When CaSiSeO6 in P312 is calculated with GGA-PBEsol (remark: doubtful), the directional harmonic mean hole mass ⟨1/mh*⟩⁻¹ is 4.338 m_e.
When C8H9NSe in P-1 is calculated with r²SCAN+D3(BJ) (remark: doubtful), the directional harmonic mean hole mass ⟨1/mh*⟩⁻¹ is 3.199 m_e.
When YbOCl in R-3m (-3% uniaxial strain along [11-20]) is calculated with rev-vdW-DF2 (remark: 4f levels left out), the directional harmonic mean hole mass ⟨1/mh*⟩⁻¹ is 1.733 m_e, the energy difference ΔE with respect to the unstrained lattice is 6.690 meV/atom and the longitudinal stress in uniaxial tension (+) or compression (−) is -3.857 GPa.
We ran GGA-PBEsol on Zn2Ag3CuSi2S8 in P1 and found that its directional harmonic mean hole mass ⟨1/mh*⟩⁻¹ is 0.706 m_e.
We ran r²SCAN+D3(BJ) on C6H4Br2O2S in Pc (+2% biaxial strain in the (001) plane, other dimensions held) and found that its directional harmonic mean hole mass ⟨1/mh*⟩⁻¹ is 6.087 m_e, its energy difference ΔE with respect to the unstrained lattice is 0.597 meV/atom and its half-trace of the in-plane stress tensor (compression negative) is 0.339 GPa.
We ran r²SCAN on AlGa2In3P6 in Pm (+6.75% shear strain between [010] and [100]) and found that its directional harmonic mean hole mass ⟨1/mh*⟩⁻¹ is 0.254 m_e, its energy difference ΔE with respect to the unstrained lattice is 18.34 meV/atom and its τ is 3.801 GPa.
We ran TM on Sn2Zr2S5Se3 in P3m1 and found that its directional harmonic mean hole mass ⟨1/mh*⟩⁻¹ is 0.336 m_e.
When Al2GeSe in I-42d (-2.4% biaxial strain in the (001) plane, other dimensions held) is calculated with GGA-PBEsol, the directional harmonic mean hole mass ⟨1/mh*⟩⁻¹ is 0.468 m_e, the energy difference ΔE with respect to the unstrained lattice is 12.56 meV/atom and the half-trace of the in-plane stress tensor (compression negative) is -3.597 GPa.
When ScO2 in C2/m (+1.2% biaxial strain in the (001) plane) is calculated with r²SCAN+D3(BJ), the directional harmonic mean hole mass ⟨1/mh*⟩⁻¹ is 1.710 m_e, the energy difference ΔE with respect to the unstrained lattice is 2.906 meV/atom and the half-trace of the in-plane stress tensor (compression negative) is 3.632 GPa.
When PbIn2CaCl6 in R3 is calculated with AM05, the directional harmonic mean hole mass ⟨1/mh*⟩⁻¹ is 2.992 m_e.
We ran r²SCAN+D3(BJ) on C5H8Te3 in C2/c (at 6 GPa) and found that its directional harmonic mean hole mass ⟨1/mh*⟩⁻¹ is 0.300 m_e.
When Na2ZnBr4 in Cmmm is calculated with GGA-PBEsol (remark: doubtful), the directional harmonic mean hole mass ⟨1/mh*⟩⁻¹ is 1.139 m_e.